DFT-HSE06 predicts that Ti substituting for Zr (site 3 of 3) in Zr5C3N2 (C2/m) (1 in 15) has a D(E) averaged from about 0.4 eV below to about 0.4 eV above EF of 0.194 states/eV per atom.

DFT-HSE06 predicts that Nb at the Mo position (Nb_Mo) in V3Mo (Fm-3m) (1 in 8) has a D(E) averaged from about 0.4 eV below to about 0.4 eV above EF of 1.128 states/eV per atom.

DFT-r2SCAN gives a neutral Fe vacancy (site 2 of 4) in Fe7Ni (R-3m) (32-atom cell) a D(E) averaged from about 0.4 eV below to about 0.4 eV above EF of 0.571 states/eV per atom, a spin polarisation near the Fermi level of -54.04 %, a net spin magnetisation per cell of 77.25 Bohr magnetons and a largest local magnetic moment (spin contribution) of 3.070 Bohr magnetons.

DFT-PBEsol gives Ca at the Y position (Ca_Y) (site 2 of 3) in ordered Mg0.8Zn0.2Y (P4/mmm) (20% Ca) a D(E) averaged from about 0.4 eV below to about 0.4 eV above EF of 0.958 states/eV per atom.

DFT-HSE06 gives a neutral Au-on-Al antisite in Hf3Au2CuAl3 (P31m) (27-atom cell) a D(E) averaged from about 0.4 eV below to about 0.4 eV above EF of 0.259 states/eV per atom.

optB88-vdW gives Zr substituting for Hf in Hf2CSn (R-3m) (1 in 14) a D(E) averaged from about 0.4 eV below to about 0.4 eV above EF of 0.449 states/eV per atom.

optB88-vdW gives Pt at the Ir position (Pt_Ir) in V2MoIr (Fm-3m) (1 in 8) a D(E) averaged from about 0.4 eV below to about 0.4 eV above EF of 1.259 states/eV per atom.

vdW-DF3-opt2 predicts that Bi at the Mo position (Bi_Mo) in ordered W0.5Mo0.5STe (P21/m) (1 in 4) has a D(E) averaged from about 0.4 eV below to about 0.4 eV above EF of 0.389 states/eV per atom.